Simulation summary

rhombohedral Ti3V3MoCo (R-3)
functional: DFT-PBEsol
density of electronic states g(E) within roughly 0.4 eV on either side of the Fermi level: 1.208 states/eV per atom
G_VRH: 23.69 GPa
VRH-averaged elastic modulus E: 67.98 GPa
elastic stiffness coefficient c11: 207.3 GPa
elastic stiffness coefficient c12: 162.8 GPa
elastic stiffness coefficient c13: 166.2 GPa

triclinic C20H10N4Se2 (P-1)
functional: r2SCAN+D3(BJ)
density of electronic states g(E) within roughly 0.4 eV on either side of the Fermi level: 0.063 states/eV per atom

monoclinic Mg2AgAu3Cu10 (Cm)
functional: DFT-HSE06
remark: doubtful: this method may have relaxed the cell to another structure than the given one
density of electronic states g(E) within roughly 0.4 eV on either side of the Fermi level: 0.243 states/eV per atom

cubic Sr6TaO8 (Fm-3m), -2% biaxial strain in the (001) plane
functional: DFT-HSE06
density of electronic states g(E) within roughly 0.4 eV on either side of the Fermi level: 0.254 states/eV per atom